Simulation summary

Ge2Si [P-3m1], -0.75% biaxial strain in the (0001) plane; PBEsol on HSE06 bands + spin-orbit coupling; electron mobility at 300 K (normal to the strained plane) 1043 cm²/(V s)